DFT results

RPBE on rescaled r2SCAN geometries predicts that cleavage fracture on a (001) plane decorated with F_Si substitutional defects in MoSi2 (I4/mmm, No. 139) (C11b structure, 2.44 F per nm² or 1 per 4 primitive cells of the plane, neutral cell, cut between atomic planes 1.33 Å apart, with Si outermost on both sides) (remark: not checked against measurements) has a change in unrelaxed cleavage energy per F atom with respect to the pristine crystal of -2.31 eV, a maximum traction under rigid separation (estimated at the r2SCAN peak-traction opening) of 27.2 GPa and a peak traction change Δσ_max/σ_max,0 relative to the pure crystal (estimated at the r²SCAN peak opening) of -15.6 %.